First-principles data

crystal & symmetry & system & theory & remark & result \\
\hline
Pb$_5$SSe$_4$ & I4/mmm & (110) surface plane, 9.1 Å thin film & DFT (PBEsol) & - & mean distance to the nearest neighbour 2.948 Å; distance between the film's outermost nuclei 6.017 Å; shortest distance between two atoms 2.821 Å \\
C40 TaSi2 & P6222 & (0001) surface, 10.9 Å film & DFT (PBEsol) & - & mean distance to the nearest neighbour 2.575 Å; distance between the film's outermost nuclei 8.923 Å; shortest distance between two atoms 2.525 Å \\
TiTaC & P3m1 & (11$\bar{2}$0) surface plane, 9.2 Å thin film & DFT (PBEsol) & - & mean distance to the nearest neighbour 2.079 Å; distance between the film's outermost nuclei 7.535 Å; shortest distance between two atoms 2.021 Å \\
CdO & Fm$\bar{3}$m & (110) surface plane, 5.0 Å thin film & DFT (r2SCAN) & - & mean distance to the nearest neighbour 2.311 Å; distance between the film's outermost nuclei 3.212 Å; shortest distance between two atoms 2.304 Å \\
B27-TiB & - & (001) surface plane, 4.5 Å thin film & DFT (LDA) & - & mean distance to the nearest neighbour 1.941 Å; distance between the film's outermost nuclei 3.277 Å; shortest distance between two atoms 1.731 Å \\
HgZnTe$_2$ & R3m & (11$\bar{2}$0) surface plane, 6.6 Å thin film & DFT (LDA) & - & mean distance to the nearest neighbour 2.618 Å; distance between the film's outermost nuclei 4.968 Å; shortest distance between two atoms 2.559 Å \\
SrAl4 & I4/mmm & (100) surface, 6.7 Å film & DFT (PBE) & - & mean distance to the nearest neighbour 2.830 Å; distance between the film's outermost nuclei 4.783 Å; shortest distance between two atoms 2.646 Å \\
MgZn$_2$S$_3$ & R3m & (11$\bar{2}$0) surface plane, 7.7 Å thin film & DFT (PBEsol) & - & mean distance to the nearest neighbour 2.291 Å; distance between the film's outermost nuclei 6.294 Å; shortest distance between two atoms 2.236 Å \\
NiAg & P$\bar{6}$m2 & (11$\bar{2}$0) surface plane, 6.8 Å thin film & DFT (PBE) & - & mean distance to the nearest neighbour 2.501 Å; distance between the film's outermost nuclei 5.802 Å; shortest distance between two atoms 2.311 Å \\
CeS & - & film with its surfaces parallel to the (110) planes, roughly 10 Å in thickness, outermost Ce sites occupied by Mn & DFT (PBE) & doubtful & mean distance to the nearest neighbour 2.566 Å; height between the outermost atoms 7.875 Å; distance from a replaced site to the nearest atom of the rest of the film 2.304 Å \\
body-centered cubic Mo & - & (001) surface plane, 9.4 Å thin film & DFT (PBEsol) & - & mean distance to the nearest neighbour 2.623 Å; distance between the film's outermost nuclei 7.501 Å; shortest distance between two atoms 2.598 Å \\
gamma-TiCu & - & (100) surface plane, 6.2 Å thin film & DFT (PBEsol) & - & mean distance to the nearest neighbour 2.526 Å; distance between the film's outermost nuclei 4.532 Å; shortest distance between two atoms 2.498 Å \\